Calculated properties

Task: estimate the Meep, on r2SCAN result for As4 Fe1 Ni1 (space group P21/c, monoclinic) (gap: HSE06, wavelength: 365, period: 100, width: 30, height: 150).
Answer: wire-grid extinction ratio at 365 nm 42.1 dB and wire-grid transmittance at 365 nm 63 %

Task: estimate the Meep, on r2SCAN+U with the gap of HSE06 result for quadruple perovskite NdCu3Fe4O12.
Answer: wire-grid extinction ratio at 365 nm 8.8 dB and wire-grid transmittance at 365 nm 73 %